DFT results

ZrGeSi2O8 (C2/m, #12), +2.4% (001) biaxial strain / r2SCAN / longest Ge bond length in the first coordination shell: 1.948 Å / out-of-plane strain normal to (001): -2.340 %
FeNiGe2 (Pmc21, #26), -2.25% (001) biaxial strain / PBE / longest Ge bond length in the first coordination shell: 2.823 Å / out-of-plane strain normal to (001): 2.655 %
SnGe3O8 (Cmmm, #65) / PBEsol / longest Ge bond length in the first coordination shell: 1.963 Å
GeSi3O8 (C2, #5), +1% (001) biaxial strain / r2SCAN / longest Ge bond length in the first coordination shell: 1.739 Å
GeSi2O6 (C2, #5), -0.75% uniaxial strain parallel to [001] / PBE / longest Ge bond length in the first coordination shell: 1.754 Å / average strain perpendicular to the loading direction: 0.170 %
IrNi3Ge2Si2 (Pm), +2% biaxial strain in the (001) plane / PBEsol / longest Ge bond length in the first coordination shell: 2.841 Å / out-of-plane strain normal to (001): -2.089 %
Ge2Sb2Se2Te3 (Cm, #8), +4.5% (001) biaxial strain / PBE / longest Ge bond length in the first coordination shell: 3.881 Å / out-of-plane strain normal to (001): -0.492 %
Si3Ge3N8 (Pm, #6), +0.5% (001) biaxial strain / PBE / longest Ge bond length in the first coordination shell: 1.873 Å / out-of-plane strain normal to (001): -0.365 %
VGeSi (F222), +1.6% biaxial strain in the (010) plane / PBE / longest Ge bond length in the first coordination shell: 2.769 Å / out-of-plane strain normal to (010): -0.979 %
ZrTi9Ge6 (Amm2, #38), at 3 gigapascals / r2SCAN / longest Ge bond length in the first coordination shell: 3.075 Å / (V − V_0)/V_0: -2.043 %
Si3CGe2 (Imm2, #44), -2% uniaxial strain parallel to [010] / PBE / longest Ge bond length in the first coordination shell: 2.399 Å / average strain perpendicular to the loading direction: 0.414 %
SiGe (Cm, #8), -2.4% uniaxial strain parallel to [010] / PBEsol / longest Ge bond length in the first coordination shell: 2.456 Å / average strain perpendicular to the loading direction: 0.499 %